optB88-vdW//rev-vdW-DF2 run on adsorbed SiBr2Cl2 on Si-terminated tetragonal MoSi2(112) (remark: the same calculation in rev-vdW-DF2 missed its lab check) finished: adsorption energy (negative values indicate binding) = -0.60 eV, reaction energy of formation from gaseous HCl, SiH4, HBr and H2 = -3.76 eV
ωB97M-V//r2SCAN+rVV10 run on HfCp(NMe2)3 adsorbed on β-Si3N4(0001) with 6.0 F and 6.0 NH per nm², adsorbed as the whole molecule, 0.67 per square nanometre (remark: not checked against measurements) finished: E_ads (negative for stable adsorption) = -0.78 eV
rev-vdW-DF2//r2SCAN+rVV10 run on SiCl2 adsorbed on the hydroxylated monoclinic ZrO2 (-111) surface (4.5 bridging OH/nm²), adsorbed as the whole molecule, 0.75 per square nanometre (remark: not checked against measurements; a bond of the surface opens) finished: E_ads (negative for stable adsorption) = -2.14 eV
rev-vdW-DF2//r2SCAN+rVV10 run on CdMe2 adsorbed on hydroxylated α-Al2O3(0001), with 15.3 bridging OH per nm², adsorbed as the whole molecule, 0.73 per square nanometre (remark: not checked against measurements) finished: E_ads (negative for stable adsorption) = -0.56 eV